First-principles data

| crystal | symmetry | system | theory | remark | result |
|---|---|---|---|---|---|
| diamond cubic Si | Fd-3m | Au on Si's site next to Ga on Si's site, charge -1, spin 1/2, about Cs symmetry, nucleus: Si with 4 Si at 2.36 Å, 3.83 Å from the atom with the most spin, mean of 2 alike | HSE06 | - | Voronoi spin population of the atom 0.032 electrons; l = 0 projected spin population in the atom's PAW sphere 0.003 electrons; Np↑ − Np↓ in the atom's PAW sphere 0.012 electrons; d-orbital spin population in the atom's PAW sphere 0.001 electrons |
| rock salt ZnO with Se on 8.33% of the anion sites | - | stress-free, Zn48O44Se4 cell | r2SCAN+rVV10 | - | unit-cell volume per cation site 21.35 Å³ |
| a-InGaO (In:Ga = 1:2) | - | Ga atom (bonded to 4 O at 1.82 to 1.88 Å) (the higher in coupling of 2 such), defect-free, quenched sample 5 | r2SCAN with semicore states | such values missed their lab check; a learned potential made the glass; the sign means little, as η is near 1 | quadrupole interaction constant C_Q of the ⁷¹Ga nucleus -8.4 MHz |
| AlN (aluminum nitride) | - | complex formed by an Y substitutional on Al and a Ga substitutional on Al, charge +1, spin 1/2, about C1 symmetry, nucleus: Y with 5 N at 2.14 to 2.85 Å, part of the defect, 2.2 Å from the atom with the most spin | HSE06 | the isotropic part lacks core polarization | isotropic hyperfine constant a of yttrium-89 -16.9 MHz; ⁸⁹Y uniaxial hyperfine constant (A∥ − a_iso)/2 -13.4 MHz |
| gas-phase reaction between ReCl5 and SiCl3 yielding ReCl4 and SiCl4 by abstraction | - | - | ωB97X-D3(BJ) | - | length of the first reactant's rhenium–chlorine bond undergoing reaction 2.29 Å; MBO(Re–Cl) for the reacting bond in the first reactant 1.04; atomic charge of Re in the first reactant from Hirshfeld population analysis 0.46 e |
| ordered Hf0.5Zr0.5O2 | Pc | Fe substitutional on Hf, net spin 4 μB at charge +2 and 5 μB at charge +1, in a metastable form at charge +1 | HSE06 | the same atoms are lower as another defect | ΔQ in the one-dimensional configuration coordinate diagram (+2/+1) 2.86 amu^½ Å; largest shift in atomic position between the relaxed +2 and +1 charge states 0.25 Å |
| interstitial H defect in the near-interface region of an amorphous Al2O3/monolayer MoS2 stack | - | 5.7 Å into the amorphous Al2O3 from interface 2, bonded to 1 O at charge +1, bonded to 2 Al at charge -1 | HSE06+D3(BJ) | one site in one model; its depth differs with its charge | total spin magnetic moment (q = +1) 0.00 μ_B; shortest bond length of the H atom, to O, charge state +1 0.964 Å; partial charge of the hydrogen atom from intrinsic atomic orbitals, charge state +1 0.37 e |
| ordered Ga0.25Al0.75P | P-43m | Fe substitutional on Al, an ordered alloy | r2SCAN with HSE06 band edges | such peaks were too low in GaN; this method missed its lab check on levels | peak photon energy emitted if hole capture by the -1 charge state is radiative 1.26 eV |
| antipolar orthorhombic (Pbca) Hf0.5Zr0.5O2 with Ba on 6.25% of the cation sites and compensating vacancies on 3.12% of the O sites | - | clamped to the polar phase's (111) plane at -2% biaxial strain, in its own lowest orientation, one quasi-random Hf15Zr15Ba2O62 cell | HSE06 on r2SCAN+rVV10 geometries | not checked against measurements | computed Eg (counting any defect levels) 5.5 eV |
| bond cleavage in adsorbed CH3OH yielding CH3O* + H* on the Mo/Si termination of tetragonal MoSi2(110) | - | - | optB88-vdW//rev-vdW-DF2 | not checked against measurements | ΔE of reaction with adsorbates at infinite separation -0.38 eV |
| pristine (001) facet of monoclinic-phase HfO2 | - | ordered monolayer of the thiol C7H8S (R-SH → RS* + H*, R = benzyl, H* on a surface anion), 3.79 molecules per nm², 2 per cell | r2SCAN+rVV10 on rev-vdW-DF2 geometries | this kind of calculation missed its lab check; such changes were mostly too negative; the surface may rebuild to a lower form | WF shift vs. uncoated substrate (flat-band vacuum-level step) -1.21 eV |
| Mg+Ge co-substituted rocksalt GaN (cation-site fractions: 12.5% Mg, 12.5% Ge) | - | stress-free, one quasi-random Ga36Mg6Ge6N48 cell | r2SCAN+rVV10 | - | effective CN of N 5.9; average bond length lav of N 2.101 Å |